DFT results

When Pt on Nb's site in ferroelectric LiNbO3 (space group R3c) is calculated with HSE06 (remark: this charge state isn't settled), the d_min(Pt–O), q = +4 is 1.91 Å, the displacement of Pt from the lattice site in charge state +4 is 0.22 Å, the d_min(Pt–O), q = +3 is 1.92 Å, the displacement of Pt from the lattice site in charge state +3 is 0.21 Å, the d_min(Pt–O), q = +2 is 1.91 Å and the displacement of Pt from the lattice site in charge state +2 is 0.22 Å.
When a Pt atom occupying an Y lattice site in rhombohedral YOF is calculated with DD-RSH-CAM, the d_min(Pt–O), q = +3 is 1.78 Å, the displacement of Pt from the lattice site in charge state +3 is 0.29 Å, the d_min(Pt–O), q = +2 is 1.86 Å, the displacement of Pt from the lattice site in charge state +2 is 0.31 Å, the d_min(Pt–O), q = +1 is 1.94 Å and the displacement of Pt from the lattice site in charge state +1 is 0.33 Å.